Calculated properties

[r²SCAN] Y6Cs2Ge5Se7 (space group P1, triclinic): density = 4.80 g/cm³, energy above competing phases = 177 meV/atom, cohesive energy = 4.57 eV/atom, states at Fermi level = 0.13 per eV per atom
[r²SCAN] CdBaO (space group P4/nmm, tetragonal): density = 6.68 g/cm³, energy above competing phases = 103 meV/atom, cohesive energy = 3.72 eV/atom, states at Fermi level = 0.16 per eV per atom
[r²SCAN] Al2Cr2WO12 (space group P-1): density = 3.59 g/cm³, energy above competing phases = 3 meV/atom, cohesive energy = 5.64 eV/atom
[r²SCAN] Au2CuLa4As8 (space group P1, triclinic): density = 7.59 g/cm³, energy above competing phases = 24 meV/atom, cohesive energy = 4.29 eV/atom, states at Fermi level = 0.37 per eV per atom
[r2SCAN+rVV10] Ga4Sb3As (space group P3m1, trigonal): density = 5.53 g/cm³, energy above competing phases = 40 meV/atom, cohesive energy = 3.16 eV/atom, states at Fermi level = 0.03 per eV per atom
[r²SCAN] Cu2CoTi (space group Pmmn, orthorhombic): density = 8.03 g/cm³, energy above competing phases = 99 meV/atom, cohesive energy = 4.41 eV/atom, states at Fermi level = 0.37 per eV per atom
[r2SCAN+U] Mo2W3Y3O20 (space group C2/c, monoclinic): density = 5.74 g/cm³, energy above competing phases = 62 meV/atom, states at Fermi level = 0.22 per eV per atom
[r²SCAN] AlCu5Ba (space group P-3, trigonal): density = 5.96 g/cm³, cohesive energy = 3.68 eV/atom, states at Fermi level = 0.46 per eV per atom
[r2SCAN+rVV10] Mo35CsSb14P28 (space group P-6, hexagonal): density = 6.74 g/cm³, energy above competing phases = 51 meV/atom, cohesive energy = 4.97 eV/atom, states at Fermi level = 0.50 per eV per atom
[r2SCAN+U] yavapaiite-type BaMoP2O8: density = 4.13 g/cm³, energy above competing phases = -19 meV/atom
[r²SCAN] Ir2Ba3O9 (space group P6_3/mmc, hexagonal): density = 7.30 g/cm³, energy above competing phases = 35 meV/atom, cohesive energy = 5.16 eV/atom
[r²SCAN] AgYS2 (space group Pnma, orthorhombic): density = 4.75 g/cm³, energy above competing phases = -14 meV/atom, cohesive energy = 4.79 eV/atom
[r²SCAN] Fe8TaHf3 (space group P3m1, trigonal): density = 11.33 g/cm³, energy above competing phases = 15 meV/atom, cohesive energy = 5.58 eV/atom, states at Fermi level = 0.57 per eV per atom
[HSE06] Al4YNd3O12 (space group R-3c, rhombohedral): density = 6.54 g/cm³, energy above competing phases = 16 meV/atom
[r2SCAN+rVV10] AuCs2I5 (space group I4mm, tetragonal): density = 4.99 g/cm³, energy above competing phases = 32 meV/atom, cohesive energy = 2.50 eV/atom
[r²SCAN] AlCsAs2S5 (space group P1, triclinic): density = 3.08 g/cm³, energy above competing phases = 6 meV/atom, cohesive energy = 3.54 eV/atom